DFT results

crystal	system	theory	remark	result
Rh(CH2CHCH2)(CO)2 + HCl → RhCl(CO)2 + CH3CHCH2 (gas-phase protonolysis)	-	PW6B95-D3(BJ)//ωB97X-D3(BJ)	the same calculation in ωB97M-V missed its lab check on transition metals' reaction enthalpies	enthalpy of reaction at 298 K 26.3 kJ/mol
β-Si3N4(0001) covered with NH2 (6.0 nm⁻²) and NH (6.0 nm⁻²)	band of the symmetric N-H stretch of hydrogen-bonded NH2 bonded to Si (one mode per cell) at the reacting site before the step N-MoF5* + N2H4 → N-MoF4(NHNH2)* + HF (earlier: MoF6 binds at N-H and loses F as HF; one surface proton had also moved), 1.5 nm² cell	rev-vdW-DF2	such values missed their lab check in r2SCAN+rVV10	harmonic vibrational frequency 3382 cm⁻¹
diamond-cubic germanium	O substitutional, neutral, O relaxed off the site, 1e20 defects/cm³	r²SCAN + T-matrix and Boltzmann transport	this method missed its lab check; rough, as an atom is too loosely held to be harmonic; sensitive to a small gap between the defect's levels	relative reduction in κph (300 K) 62 %; additional thermal resistivity at 300 K 27 m K/kW
non-crystalline SiO2 with 4.1 surface OH per nm²	reaction O-H* + O-GaMe2* → (O)2GaMe* + CH4 (later ligand exchange; following O-H* + GaMe3 → O-GaMe2* + CH4; the grafted Ga is bonded to one O and one OH of the surface), 1.45 nm² cell	transition-state theory on RPBE//r²SCAN+rVV10	r2SCAN+rVV10 missed its lab check on barriers; one patch of a glass that a learned potential made	log10 k (k in s⁻¹) at 100 °C -2.4; log10 k (k in s⁻¹) at 200 °C 0.8; log10 k (k in s⁻¹) at 300 °C 2.9; log10 k (k in s⁻¹) at 400 °C 4.4
amorphous oxide of In and Ga in the atomic ratio 1:1	O atom (bonded to 2 In and 1 Ga; 3.68 Å from the defect) at an O vacancy holding one H (charge +1; as H on metal; the missing O was bonded to 2 In and 2 Ga; nearest metals In at 2.2 Å, Ga at 2.4 Å, Ga at 2.4 Å, In at 2.8 Å and Ga at 3.4 Å)	r2SCAN	not checked against measurements; a learned potential made the glass; without the cell's charged background, about 0.2 eV higher per unit of positive charge; with the core hole its sign may differ	O 1s binding energy shift without final-state effects, relative to the O average in the defect-free film -0.29 eV; defect-induced initial-state shift in the O 1s binding energy of the same atom -0.07 eV
Langmuir–Hinshelwood step cyclo[CCCH2CH2CH(O)CHCH2CH2](a) + O(a) → cyclo[CCCH2CH2CCH(O)CH2CH2](a) + OH(a) over Ir(211)	-	RPBE//rev-vdW-DF2	a lower path, on which other bonds change too, may exist; a much lower path may exist	activation barrier from reactants adsorbed at infinite separation 2.47 eV
rutile-type TiO2–ZrO2 superlattice with (100) interfaces	3 and 3 cation planes in turn, stress-free, space group P2, the ideal rutile cell's axes	PBEsol	not checked against measurements; undoped rutile TiO2 comes out much too soft	average polar displacement of Ti along a 0.000 Å; average b-axis polar displacement of titanium atoms 0.000 Å; mean Ti polar displacement ⟨uc⟩ 0.242 Å
amorphous oxide with a metal composition of In:Ga:Zn = 2:1:3	In atom (neighbours O at 2.06, 2.06, 2.12, 2.19 and 2.34 Å; nearest metal Ga at 2.93 Å; 2.27 Å from the defect) at an O vacancy (charge +1; the missing O was bonded to 2 In, 1 Ga and 1 Zn; nearest metals Ga at 1.8 Å, In at 2.3 Å, In at 2.4 Å, Zn at 2.5 Å and Ga at 3.2 Å)	LAK on r²SCAN geometries	not checked against measurements; a learned potential made the glass; it may ionize in a larger cell; the isotropic part lacks core polarization; this form is never the stable one in HSE06	¹¹⁵In Fermi contact hyperfine coupling 299 MHz; smallest-magnitude principal value of the ¹¹⁵In hyperfine tensor 285 MHz; ¹¹⁵In hyperfine coupling tensor principal component (intermediate in magnitude) 285 MHz; ¹¹⁵In hyperfine coupling tensor principal component (largest in magnitude) 327 MHz
Ir_2 on clean β-Mo2N(001)	unreacted with the surface	RPBE	the same calculation in r2SCAN+rVV10 missed its lab check; rests on an intact structure that is metastable against reacting with the surface	energy of the heaped or upright form less the flat-lying form 1.19 eV
gaseous triazole	name: 1,2,4-triazole	binary-encounter-Bethe (BEB) theory on Hartree-Fock orbitals with an ωB97M-V threshold	-	maximum of the total ionization cross section σ_ion(E) for electron collisions 8.80 Å²
otherwise clean Si(001)-2×1	reaction CH(CH3)2* → H* + C3H6(g) (β-hydride elimination; the group's β H atom goes to a surface Si atom that is two bonds from its site) at the two atoms of one dimer (Si-CH(CH3)2 and Si-H), 2.36 nm² cell	transition-state theory on rev-vdW-DF2//r²SCAN+rVV10	not checked against measurements; a state with two lone dangling bonds may have a lower, spin-polarized form	log10 k (k in s⁻¹) at 400 °C 1.8; log10 k (k in s⁻¹) at 600 °C 4.5; log10 k (k in s⁻¹) at 800 °C 6.1; log10 k (k in s⁻¹) at 1000 °C 7.3
twin boundary on (41-52) in hcp Ru	-	r2SCAN	not checked against measurements	work of separation 4.77 J m⁻²